DFT results

Cs2KPu3O12 (R-3m)
functional: DFT-r2SCAN
sizes of spin moments (with spin-orbit coupling, Pu): 0.95 μB
net spin moment (with spin-orbit coupling): 0.97 μB per formula unit

Ta6Cr5Mn (Immm)
functional: DFT-r2SCAN
states at the Fermi level: 0.74 per eV per atom

C17H12Cl5N4Re (P-1)
functional: r2SCAN+rVV10
mean Bader basin volume (Re): 12.1 Å³
mean Bader basin volume (C): 10.5 Å³
mean Bader basin volume (N): 12.7 Å³
mean Bader basin volume (H): 6.3 Å³
mean Bader basin volume (Cl): 30.7 Å³

KSb3O4Cl2 (Amm2)
functional: r2SCAN shifted to the HSE06 gap
refractive index at 589 nm (along a): 2.30
refractive index at 589 nm (along b): 2.30
refractive index at 589 nm (along c): 2.13

Y6GaSb2 (P-62m)
functional: r2SCAN+rVV10
log moment slope with log volume: 0.53
hydrostatic bulk modulus: 64.2 GPa

Na2IrH5 (Pnma)
functional: r2SCAN shifted to the HSE06 gap
refractive index at long wavelengths: 2.01
electronic permittivity: 4.02
refractive index at 589 nm: 2.07
birefringence at long wavelengths: 0.045
birefringence at 589 nm: 0.056
Abbe number: 22

GdO2 (C2/m)
functional: DFT-r2SCAN
hole mass (along b): 1.1 m_e
hole mass (at 13° from the normal to the bc plane): 1.6 m_e
hole mass (at 13° from c): 3.7 m_e

ThSn2O6 (C2/m)
functional: DFT-r2SCAN
distance to the next valence band: 0.11 eV